## the reaction CH3C(C)CH* → CH3CC* + CH* on Al/Ru-terminated RuAl(110)
RPBE//rev-vdW-DF2 results
remark: not checked against measurements
reaction energy for separately adsorbed reactants and products: -0.23 eV

## reaction HfCpCl2* → HfCpCl* + Cl* on Hf/N-terminated HfN(100)
optB88-vdW//rev-vdW-DF2 results
remark: this method puts whole depositions too far uphill
reaction energy for separately adsorbed reactants and products: -0.01 eV

## N₂H₄* → NH₂NH* + H* on Mo(110) precovered with 5.3 Cl/nm², surface cell area 1.12 nm²
r²SCAN+rVV10//rev-vdW-DF2 results
remark: not checked against measurements; the layer rearranges into a higher form than its reference, and a lower one may exist
reaction energy for separately adsorbed reactants and products: -0.92 eV

## splitting of chemisorbed CH3C(O)CHC(CH2)O into adsorbed CH3CCHC(CH2)O and an oxygen adatom on Al-terminated Ni2Al3(10-11)
r²SCAN+rVV10//rev-vdW-DF2 results
remark: not checked against measurements
reaction energy for separately adsorbed reactants and products: -0.82 eV

## GeSe (amorphous), reaction Ge-Se + CH3OH → Ge-OCH3 + H-Se of one molecule with one Ge-Se bond, at one 2.4 Å bond picked as typical, with the attacked Ge bonded to 2 Se and 2 Ge, and the leaving Se to 2 Ge at an angle of 96° to the bond
r²SCAN on r²SCAN+rVV10 geometries results
remark: the same calculation in r2SCAN+rVV10 missed its lab check on reaction energies; a learned potential made the glass; the search may have missed a lower form
ΔE_r with respect to the isolated gas molecule and the empty glass host (exothermic if < 0): 1.59 eV

## CH3OH* → CH3* + OH* elementary step on ruthenium (10-15) with 0.6 p-cymene molecules per square nanometre, 1.69 nm² cell, cymene: p-cymene
rev-vdW-DF2 results
remark: not checked against measurements; the search may have missed a lower arrangement of the layer
reaction energy for separately adsorbed reactants and products: -1.36 eV

## hydroxylated monoclinic HfO2(-111), with 2.3 terminal OH, 2.3 bridging OH and 2.3 H2O per nm², reaction O-H* + GaMe3 → O-GaMe2* + CH4 (first ligand exchange), 1.31 nm² cell
rev-vdW-DF2//r²SCAN+rVV10 results
remark: not checked against measurements
ΔE_rxn from the separated reactants to the separated products: -1.82 eV
reaction energy for the lowest-energy site found, between separated reactants and separated products: -1.95 eV
reaction energy to the adsorbed product state, referenced to the separated reactants, before desorption: -2.05 eV
product desorption energy: 0.23 eV

## Ir(cyclo[CCH2CH2CHCHCH2CH2CH])(EtCp)(a) → Ir(EtCp)(a) + cyclo[CCH2CH2CHCHCH2CH2CH](a) on the Ir(100) facet
r²SCAN+rVV10//rev-vdW-DF2 results
remark: this method puts whole depositions too far uphill; an adsorbate's ring lies on the surface, and has nearly left its metal
reaction energy for separately adsorbed reactants and products: -0.27 eV

## the reaction CH2CHCH2* → CH2CCH2* + H* on Ni-terminated δ-Ni2Si(100) (axes b < a < c) precovered with 1.9 Cl per nm², 1.05 nm² cell
RPBE//rev-vdW-DF2 results
remark: not checked against measurements; the layer rearranges into a higher form than its reference, and a lower one may exist
reaction energy for separately adsorbed reactants and products: 1.16 eV

## LiF surface with (100) orientation, ligand transfer F* + SiBr(CH3)3 → Br* + SiF(CH3)3, which hands Br to a top Li atom (originally bonded to 5 F), 1.18 nm² cell
rev-vdW-DF2//r²SCAN+rVV10 results
remark: not checked against measurements; the product has a lower form
ΔE_rxn (separated reactants → separated products): 1.32 eV
E_des of the gaseous product: 0.95 eV

## CHOH* → HCO* + H* on the Mo/Si-terminated (110) surface of tetragonal MoSi2
rev-vdW-DF2 results
remark: not checked against measurements
reaction energy for separately adsorbed reactants and products: -1.01 eV

## α-cristobalite SiO2(101) with 4.9 single silanols per nm², reaction O-V(NEtMe)3* → O-V(NEtMe)(NMeCHMe)* + HNEtMe (hydrogen transfer between ligands; following O-H* + V(NEtMe)4 → O-V(NEtMe)3* + HNEtMe; the grafted V is bonded to one O of the surface), 1.63 nm² cell
ωB97M-V//r²SCAN+rVV10 with a CCSD(T) cluster correction results
remark: not checked against measurements
reaction energy to the separated products: 1.69 eV
pre-desorption reaction energy (to adsorbed products): 0.68 eV
product desorption energy: 1.01 eV